Computed values

DFT-r2SCAN run on Zr4NiS8 (C2/m, #12) finished: density of states N(E) averaged over approximately E_F ± 0.4 eV = 0.337 states/eV per atom, G_VRH = 34.33 GPa, modulus of elasticity (Hill average) = 87.55 GPa, Poisson's ratio (Voigt–Reuss–Hill average) = 0.275, longitudinal sound velocity v_l (polycrystalline) = 5.081 km s⁻¹, polycrystalline transverse sound velocity = 2.831 km s⁻¹